1. BN (P6<sub>3</sub>/mmc), carriers: holes: PBEsol, with HSE06's band energies hole mobility from full matrix elements, along the best axis 150 cm²/(V s), hole mobility in the basal plane, where the crystal is tetragonal, trigonal or hexagonal 150 cm²/(V s), hole mobility along c, where the crystal is tetragonal, trigonal or hexagonal 16 cm²/(V s), weighted hole mobility, the mobility times the density-of-states mass to the power 3/2 2100 cm²/(V s), momentum relaxation time of holes 95 fs, size of the Seebeck coefficient with 10¹⁸ holes per cm³, by that model 700 μV/K
2. ordered W<sub>0.5</sub>Mo<sub>0.5</sub>S<sub>2</sub> (P-6m2), carriers: holes: PBEsol, with HSE06's band energies hole mobility from full matrix elements, along the best axis 1000 cm²/(V s), hole mobility in the basal plane 1000 cm²/(V s), hole mobility along c, where the crystal is tetragonal, trigonal or hexagonal 440 cm²/(V s), weighted hole mobility, the mobility times the density-of-states mass to the power 3/2 380 cm²/(V s), momentum relaxation time of holes 290 fs, size of the Seebeck coefficient with 10¹⁸ holes per cm³, by that model 370 μV/K